Computed values

We ran DFT-HSE06 on a F–vacancy defect pair (FN–VGa) in wurtzite GaN (space group P6_3mc) (charge 0, spin 1/2, about C1 symmetry, nucleus: Ga with 4 N at 1.92 to 1.95 Å, 1.92 Å from the atom with the most spin) (remark: the isotropic part lacks core polarization) and found that its isotropic ⁶⁹Ga hyperfine coupling a is -107 MHz and its axial ⁶⁹Ga hyperfine coupling b (A∥ = a + 2b) is 1.24 MHz.

When a Mg–vacancy defect pair (MgSi–VO) in alpha-quartz SiO2 (charge +1, spin 1/2, about C1 symmetry, nucleus: O with 1 Si at 1.67 Å and 1 Mg at 1.96 Å, with the most spin) is calculated with r²SCAN on HSE06 geometries (remark: HSE06, which gave the structure, may spread the hole too far; in a test radical the isotropic part was over 25% off the all-electron value), the isotropic ¹⁷O hyperfine coupling a is -78.5 MHz and the axial ¹⁷O hyperfine coupling b (A∥ = a + 2b) is -105 MHz.

When an O vacancy (charge +1; the missing O was bonded to 1 In and 2 Zn; nearest metals Zn at 2.1 Å, Zn at 2.2 Å, In at 2.2 Å, Zn at 3.5 Å and In at 5.0 Å) in amorphous InGaZnO4 of low density (5.24 g/cm³) is calculated with LAK on r²SCAN geometries (remark: not checked against measurements; a learned potential made the glass; this form is never the stable one in HSE06), the standard deviation of the whole ESR pattern from In, Ga and H hyperfine splittings is 384.5 mT, the standard deviation of the whole ESR pattern from In, Ga and H hyperfine splittings (without the nucleus that adds most) is 31.3 mT and the participation ratio of the spin (as a share of a cell of about 170 atoms) is 0.046.

When gaseous La(SH)2 (name: bis(sulfanyl)lanthanum) is calculated with binary-encounter-Bethe (BEB) theory on Hartree-Fock orbitals with an ωB97M-V threshold (remark: not checked against measurements; Hartree-Fock's electronic state may differ from DFT's), the total electron-impact ionization cross section at 50 eV is 15.2 Å², the total electron-impact ionization cross section at 70 eV is 14.9 Å², the total electron-impact ionization cross section at 100 eV is 13.7 Å², the total electron-impact ionization cross section at 200 eV is 9.99 Å², the total electron-impact ionization cross section at 500 eV is 5.52 Å² and the total electron-impact ionization cross section at 1000 eV is 3.26 Å².

We ran PBEsol on HSE06 geometries on a Si–N defect pair (Si_Hf–N_i) in monoclinic HfO2 (charge 0, spin 1/2, about C1 symmetry, nucleus: Si with 4 O at 1.68 to 1.85 Å and 1 N at 1.87 Å, part of the defect, 1.87 Å from the atom with the most spin) (remark: this charge is never the stable one) and found that its net spin on the atom (in its Voronoi cell) is -0.001 electrons.

When La-doped tetragonal (P42/nmc) Hf0.5Zr0.5O2 with La on 6.25% of cation sites and compensating vacancies on 1.56% of O sites (-3% biaxial strain relative to the polar phase's (111) plane, lowest-energy orientation for this phase, one Hf15Zr15La2O63 SQS cell) is calculated with r²SCAN+rVV10 (remark: the tetragonal cell is distorted, and is tetragonal only on average), the mean Born effective charge of La is 4.27 e, the mean Born effective charge of Hf is 5.09 e, the mean Born effective charge of Zr is 5.20 e and the mean Born effective charge of O is -2.59 e.

When the reaction MoOF4 → MoOF3* + F* on clean W(110) surface (1.13 nm² surface unit cell, gas-phase pressure of 10 Pa) is calculated with transition-state theory on rev-vdW-DF2//r²SCAN+rVV10 (remark: this method missed its lab check on sticking probabilities; a lower path may exist; other bonds change too; the adsorbed molecule has a nearly broken bond; with estimated vibrations), the log10 of the net rate per site in s⁻¹, ignoring competing reactions (150 °C) is 4.3, the log10 of the net rate per site in s⁻¹, ignoring competing reactions (250 °C) is 4.2, the log10 of the net rate per site in s⁻¹, ignoring competing reactions (350 °C) is 4.2 and the log10 of the net rate per site in s⁻¹, ignoring competing reactions (450 °C) is 4.0.

When the reaction SiHCl3* → SiCl3* + H* on Si-terminated hexagonal MoSi2(10-11) is calculated with rev-vdW-DF2 (remark: this method missed its lab check; DFT didn't follow the whole path), the activation barrier from the adsorbed reactant is 0.32 eV and the energy of the transition state relative to the gas-phase reactant is -0.09 eV.

When a Ga atom (neighbours O at 1.81, 1.85, 1.85 and 1.99 Å; nearest metal In at 3.05 Å; 2.32 Å from the defect) at an O vacancy (charge +2; the missing O was bonded to 1 In and 2 Ga; nearest metals Ga at 2.3 Å, Ga at 2.4 Å, In at 2.4 Å, Ga at 3.1 Å and Ga at 3.1 Å) in In-Ga-O in the amorphous phase (In:Ga at. ratio 2:1) is calculated with HSE06 ΔSCF on r²SCAN geometries (remark: not checked against measurements; a learned potential made the glass; the structure isn't a minimum in HSE06; includes a lasting rearrangement of the glass; without the cell's charged background, about 0.2 eV higher per unit of positive charge), the core-level Ga 2p binding-energy shift (relative to its element's mean in the defect-free film) is 0.70 eV.

When the gas-phase dissociation Ga(OEt)2⁺ → Ga(OEt)⁺ + OEt is calculated with ωB97M-V//ωB97X-D3(BJ) (remark: not checked against measurements; unsure, as CCSD(T) disagrees; a structure keeps a stray imaginary mode), the dissociation energy at 0 K is 3.21 eV.

We ran binary-encounter-Bethe (BEB) theory on Hartree-Fock orbitals with an ωB97M-V threshold on gaseous Zn(OiPr) (name: isopropoxozinc) (remark: not checked against measurements) and found that its peak total electron-impact ionization cross section is 12.3 Å² and its electron energy at the peak of the ionization cross section is 81 eV.

We ran PBEsol + non-self-consistent spin-orbit coupling on rescaled r²SCAN geometries on an unsupported (111) film with a thickness of 0.91 nm, made of Mo (space group Im-3m) (number of atomic layers N = 10) and found that its density of states at the Fermi level is 0.794 states/(eV atom).